First-principles data

formula; case; functional; remark; result
RuCp2 adsorbed on fluorinated bixbyite Y2O3(111), with 3.1 bridging F per nm²; molecular adsorption, coverage 0.52 nm⁻²; r2SCAN+rVV10; -; "net charge of the adsorbed species by Bader partitioning 0.02 e; ΔE_vac on adsorption -0.42 eV"
the gas-phase dissociative ionization e⁻ + NHMe → CH3 + NH⁺ + 2 e⁻; parent molecule: methylaminyl radical; ωB97M-V//ωB97X-D3(BJ); "not checked against measurements; a ground state's spin is unsure"; thermodynamic threshold energy at 0 K 16.80 eV
TiO2 in the rutile structure with Y on 2 of the Ti sites and 1 O site left vacant in 8 formula units; lowest-energy configuration found, (110) film under +2% biaxial strain, space group Imm2; r2SCAN+rVV10; "not checked against measurements; for one orientation of the dopants"; "O contribution to the valence band maximum 0.99; Ti weight at the conduction band minimum (CBM) 0.93; O weight at the conduction band minimum (CBM) 0.05"
non-crystalline Ga-Zn oxide of metal composition Ga:Zn = 1:5; "Zn atom (bonded to 4 O; 3.77 Å from the defect) at interstitial H (charge -1; as a hydroxyl; nearest metals Zn at 2.5 Å, Zn at 2.5 Å, Zn at 2.6 Å, Zn at 2.6 Å and Zn at 3.1 Å)"; r2SCAN; "such values missed their lab check; a learned potential made the glass; metals trap two of the electrons, and in HSE06 such forms are almost never as stable as charge +1; includes a lasting rearrangement of the glass"; "C_Q(⁶⁷Zn) 9.0 MHz; electric field gradient asymmetry parameter 0.66"
amorphous Al2O3 with a surface OH density of 7.2 nm⁻²; "C atom (in C6H19AlN3; bonded to 3 H and N; C-N 1.48 Å; one of 2 alike) of reacted Al(NMe2)3 (turned into C6H19AlN3 (with H from the slab, on Al and O)), surface coverage 0.90 nm⁻²"; HSE06 ΔSCF on r2SCAN+rVV10 geometries; "not checked against measurements; one small patch, and a learned potential made the glass; the surface is metastable, as it has a lower form; other products may be lower"; C 1s CLS (reference: C bonded to 3 H and N in gas-phase Al(N(CH3)2)3) 0.87 eV
chlorine-covered silicon (001)-2×1 surface with a single subsurface phosphorus atom immediately under the reacting site; "reaction H2(g) + Cl* → H* + HCl(g) (exchange with a surface group; the two bonds swap partners) at a surface Si atom, surface cell area 2.36 nm²"; HSE06-D3(BJ)//r2SCAN+rVV10; "not checked against measurements; its electronic state is in doubt"; "E_ads of the unreacted molecule (negative = bound) -0.05 eV; reaction energy from separated reactants to separated products 0.76 eV; reaction energy to the adsorbed product state, referenced to the separated reactants, before desorption 0.56 eV; desorption energy of the gas-phase product 0.20 eV"
dissociation of adsorbed Ti(NH)F2 into adsorbed Ti(NH)F and F on the N/Ti-terminated TiN(100) surface; -; rev-vdW-DF2; this method missed its lab check; activation energy from the adsorbed reactant 1.75 eV
bare W(110); "reaction Hf(OtBu)4 → Hf(OtBu)3* + OtBu* (Hf(OtBu)4 = tetrakis(tert-butoxo)hafnium) at a full inhibitor layer of butanethiol (bound by BuSH → C4H9* + S* + ½ H2; 2.7 per nm²), less one molecule per cell,, 1.48 nm² cell"; optB88-vdW//r2SCAN+rVV10; "not checked against measurements; the inhibitors move aside, over an unknown barrier"; reaction energy before product desorption, relative to the separated reactants -0.55 eV